Calculated properties

Al7PAs2Sb4 [R3m] (on the lattice of Ga7PAs2Sb4) was studied in HSE, where its calculated lowest direct bandgap equals 1.057 eV.